First-principles data

Q: What does PBE give for TiGe (P6₃/mmc) (remark: without LO-TO splitting)?
A: The highest zone-center phonon frequency is 316 cm⁻¹.

Task: estimate the LDA result for MoRu (P4/mmm) (fixed MoCu cell) (remark: without LO-TO splitting).
Answer: highest zone-center phonon frequency 261 cm⁻¹